Calculated properties

According to r2SCAN+rVV10, GaSiAsO5 [No. 1] has a total magnetic moment per atom of 0.0 Bohr magnetons per atom.
According to DFT (r2SCAN), Na3RhO2 [No. 72] (remark: the magnetic order is undecided) has a total magnetic moment per atom of 0.0 Bohr magnetons per atom.
According to r2SCAN+U+rVV10, BiNi2TiO6 [Pbcn] has a total magnetic moment per atom of 0.0 Bohr magnetons per atom.
According to DFT (r2SCAN), Li3Mn8Al5 [I4/mmm] (remark: the magnetic order is undecided) has a total magnetic moment per atom of 0.0 Bohr magnetons per atom.
According to DFT (r2SCAN), PON [No. 62] has a total magnetic moment per atom of 0.0 Bohr magnetons per atom.
At the DFT (r2SCAN) level, Al6B [P-3m1] shows a total magnetic moment per atom of 0.0 Bohr magnetons per atom.
According to DFT (r2SCAN), Ti6IrCu [P-4m2] (remark: the magnetic order is undecided) has a total magnetic moment per atom of 0.0 Bohr magnetons per atom.
According to r2SCAN+U, CrVO4 [No. 35] has a total magnetic moment per atom of 0.0 Bohr magnetons per atom.
At the r2SCAN+rVV10 level, In2CrTe6 [No. 10] shows a total magnetic moment per atom of 0.0 Bohr magnetons per atom.
At the r2SCAN+rVV10 level, La2PdAgBi4 [P4/nmm] shows a total magnetic moment per atom of 0.0 Bohr magnetons per atom.
At the DFT (r2SCAN) level, YGa3O6 [No. 14] shows a total magnetic moment per atom of 0.0 Bohr magnetons per atom.
According to DFT (r2SCAN), NaSr6Ni3O12 [No. 155] (remark: the magnetic order is undecided) has a total magnetic moment per atom of 0.1 Bohr magnetons per atom.
According to DFT (r2SCAN), ZnScNb2N5 [No. 12] has a total magnetic moment per atom of 0.0 Bohr magnetons per atom.
At the DFT (r2SCAN) level, Ti5Ta5N8 [No. 194] shows a total magnetic moment per atom of 0.0 Bohr magnetons per atom.
According to DFT (r2SCAN), TaSn [No. 47] has a total magnetic moment per atom of 0.0 Bohr magnetons per atom.
At the DFT (r2SCAN) level, ScGaHfO5 [P21/m] shows a total magnetic moment per atom of 0.0 Bohr magnetons per atom.
According to DFT (r2SCAN), ZrGaSi2 [No. 63] has a total magnetic moment per atom of 0.0 Bohr magnetons per atom.
At the DFT (r2SCAN) level, Sr2TeO5 [No. 14] shows a total magnetic moment per atom of 0.0 Bohr magnetons per atom.
At the DFT (r2SCAN) level, MgReN3 [Cmme] shows a total magnetic moment per atom of 0.0 Bohr magnetons per atom.
At the r2SCAN+U level, Mn2IrO6 [No. 12] shows a total magnetic moment per atom of 0.6 Bohr magnetons per atom.
According to DFT (r2SCAN), Ba2Ru2ZnSb4 [Cmcm] has a total magnetic moment per atom of 0.0 Bohr magnetons per atom.
At the DFT (r2SCAN) level, LiV6O15 [Cm] (remark: the magnetic order is undecided) shows a total magnetic moment per atom of 0.0 Bohr magnetons per atom.
According to DFT (r2SCAN), Zn2ZrGeN4 [No. 164] has a total magnetic moment per atom of 0.0 Bohr magnetons per atom.
At the DFT (r2SCAN) level, SrMg2O3 [No. 36] shows a total magnetic moment per atom of 0.0 Bohr magnetons per atom.
At the DFT (r2SCAN) level, Rh3O5(OH) [No. 31] (remark: the magnetic order is undecided) shows a total magnetic moment per atom of 0.2 Bohr magnetons per atom.
At the DFT (r2SCAN) level, MgMnScO4 [No. 160] (remark: the magnetic order is undecided) shows a total magnetic moment per atom of 0.0 Bohr magnetons per atom.
According to r2SCAN+rVV10, MnPo2 [No. 164] has a total magnetic moment per atom of 1.1 Bohr magnetons per atom.
At the r2SCAN+rVV10 level, BiScIrO6 [Pna21] shows a total magnetic moment per atom of 0.0 Bohr magnetons per atom.
At the hybrid DFT (HSE06) level, GaAl(AsO4)2 [No. 11] shows a total magnetic moment per atom of 0.0 Bohr magnetons per atom.
According to DFT (r2SCAN), Ba3Sn3Bi4 [C2/m] has a total magnetic moment per atom of 0.0 Bohr magnetons per atom.
According to r2SCAN+U, Mn2F7 [Cmmm] has a total magnetic moment per atom of 0.0 Bohr magnetons per atom.
According to r2SCAN+rVV10, Sc3BSe6 [No. 62] has a total magnetic moment per atom of 0.0 Bohr magnetons per atom.